DFT results

PtNbSi(001) surface (space group #62), 14.7 Å thick film / PET-OMat-S (machine-learned potential) / γ_surf 2.15 J m-2
tetragonal yttrium niobate(001) surface, 5.4 Å thick film / PBEsol / γ_surf 0.89 J m-2
Mg6Pd5Sn (space group Immm), (001) surface, 13.3 Å film / optPBE-vdW (remark: doubtful: it includes the strain energy of another functional's geometry) / γ_surf 1.15 J m-2
Sn₂HfGeO₈(010) surface (space group #71), 10.0 Å thick film / mBEEF (remark: doubtful: it includes the strain energy of another functional's geometry) / γ_surf 1.10 J m-2